* amorphous Si2N2O slab with 1.7 NH2/nm², 3.4 OH/nm² and 3.4 NH/nm² on its surface, surface Si atom (bonded to O and 3 N, and to O of the adsorbate; 1.9 Å below the adsorbate-free surface's top heavy atom) beside intact adsorbed hexafluoroacetylacetone (enol), surface coverage 0.85 nm⁻²: HSE06 ΔSCF on r²SCAN+rVV10 geometries (remark: its lab check passed, but had no case like this; one small patch, and a learned potential made the glass; the surface is metastable, as it has a lower form; at best metastable, as a reacted form is lower) Si 2p3/2 binding energy (referenced to the vacuum level of the adsorbate-free surface, calibrated to one measured line) 107.90 eV, Si 2p3/2 binding energy shift relative to the substrate peak 1.20 eV